First-principles data

When tetragonal Ga2 In1 in I4/mmm, no. 139 is calculated with BEEF-vdW, the heat of formation is 0.0 eV per atom. When MgLa3Ru in Pm-3m is calculated with rSCAN, the heat of formation is -0.2 eV per atom. We ran PET-OMat-S+D3(BJ) (machine-learned potential) on rhombohedral H1 I2 K1 in R-3m, no. 166 (remark: without LO-TO splitting) and found that its highest-frequency Γ mode without LO–TO splitting is 854 cm^-1. When monoclinic C6 Ga5 Tl3 in Pm, no. 6 is calculated with PET-MAD-S 1.6 (machine-learned potential) (remark: without LO-TO splitting), the highest-frequency Γ mode without LO–TO splitting is 655 cm^-1. We ran PET-OMAD-S (machine-learned potential) on orthorhombic Al1 O4 Pt1 in Pmmm, no. 47 and found that its V/N is 10 Å3/atom. When rhombohedral As1 Ca1 H1 Zn1 in R-3m, no. 166 is calculated with MACE-MPA-0 (machine-learned potential), the softest optical mode frequency at q = 0 (negative if unstable) is 75.19 cm^-1. When CdZn2BiSb in P-3m1 (-1.5% biaxial strain in the (0001) plane, other dimensions held) is calculated with PET-OMAD-S (machine-learned potential), the strain energy is 4.111 meV atom⁻¹ and the average of the two in-plane principal stresses (tension taken as positive) is -1.844 GPa. We ran GW (G0W0 from r2SCAN) on monoclinic As1 Ga3 In2 P4 in Cm, no. 8 (external pressure of 2 GPa) and found that its computed energy band gap is 1.9 eV. When tetragonal Ag2 Li1 Se4 Ta1 in I-4, no. 82 (ε = -4.5% along [100], all other strain components zero) is calculated with SG4 (remark: doubtful), the electron effective mass is 0.75 mₑ. When orthorhombic Ca1 Cu3 Pd1 Zn2 in Fmm2, no. 42 (under biaxial strain of -0.8% in the (001) plane) is calculated with vdW-DF (remark: doubtful), the D(E) averaged from about 0.2 eV below to about 0.2 eV above E<sub>F</sub> is 0.343 states/eV per atom. When tetragonal Br4 Cl2 Cs2 Rh1 in I4/mmm, no. 139 is calculated with SevenNet-0 (machine-learned potential), the V/N is 36 Å3/atom. When Mn5Ga6 in Immm is calculated with HSE (remark: doubtful: it relaxed to a cell whose proportions differ from the given one's by over 8%), the computed energy band gap is 0.0 eV. We ran PET-OMat-S (machine-learned potential) on cubic Al2 Ni1 in Fm-3m, no. 225 (constrained to the NiSi<sub>2</sub> lattice) and found that its bulk modulus is 201 GPa. We ran HSE on tetragonal Ga1 Ge1 Ni6 in P4/mmm, no. 123 (remark: doubtful: it includes the strain energy of another functional's geometry) and found that its heat of formation is -0.3 eV per atom. When hexagonal Br2 I1 Sc1 in P6<sub>3</sub>/mmc, no. 194 is calculated with PET-OMat-S (machine-learned potential), the heat of formation is -1.3 eV per atom. When tetragonal F5 Ge1 K2 Na1 O1 in I4mm, no. 107 (under biaxial strain of +1.5% in the (110) plane) is calculated with r²SCAN, the computed minimum direct band gap is 4.119 eV. When rhombohedral Ge7 S6 Se1 in R-3, no. 148 is calculated with mBEEF, the computed energy band gap is 0.4 eV. We ran rMS-RPBEl on tetragonal Cr7 Ga1 in I4/mmm, no. 139 and found that its D(E) averaged from about 0.2 eV below to about 0.2 eV above E<sub>F</sub> is 0.913 states/eV per atom and its maximum site-projected spin moment is 0.001 Bohr magnetons. We ran r²SCAN on cubic Ca6 Cd2 N1 in Fm-3m, no. 225 (under biaxial strain of +0.5% in the (111) plane) and found that its D(E) averaged from about 0.2 eV below to about 0.2 eV above E<sub>F</sub> is 0.717 states/eV per atom, its strain energy is 0.320 meV atom⁻¹ and its average of the two in-plane principal stresses (tension taken as positive) is 0.360 GPa. When GeAs2O7 in P63/m is calculated with r²SCAN, the heat of formation is -1.4 eV per atom. When monoclinic Nb1 Pt1 S2 Se2 in Pm, no. 6 (external pressure of 3 GPa) is calculated with HSE06+D3(BJ), the D(E) averaged from about 0.2 eV below to about 0.2 eV above E<sub>F</sub> is 0.302 states/eV per atom. We ran GW (G0W0 from HSE06) on triclinic Ge2 Mn1 O5 in P-1, no. 2 (remark: not the ground state) and found that its computed energy band gap is 3.9 eV. When trigonal Cd1 Hg1 Se1 Te1 in P3m1, no. 156 is calculated with r²SCAN, the heat of formation is -0.4 eV per atom. When rhombohedral Be4 Mg1 S1 Se4 in R3m, no. 160 (under biaxial strain of +3% in the (10-10) plane) is calculated with r²SCAN, the electron effective mass is 0.40 mₑ.